formula, system, method, remark, result
third intermediate in the aqueous cleavage of the Si-Si bond of SiH(OH)2-SiH3 (a cluster model of silicon) by water (helped by NH3), "3 further explicit waters, etchant at 1 mol/L, associative path; at this point: with the bond broken and a new group on the center", ωB97M-V/SMD//B3LYP-D4, -, central Si atomic charge (IAO) 1.67 e; IAO charge q(Si) of the leaving atom -0.25 e
Ir(111) (clean), "band of the C-C stretch of CH3 bonded to C (mixed with the antisymmetric deformation of CH3 bonded to C; one mode per cell) at the reacting site after the step Pt(MeCp)Me3 → Pt(MeCp)Me2* + Me*, 1.0 nm² cell", r²SCAN+rVV10, "other bonds also changed, which the equation doesn't show; the product may have lower forms", mean bond distance of the stretching bonds 1.473 Å; Cartesian interatomic force constant along the bond 22.8 eV/Å²; contrib. of named motion to band 23 %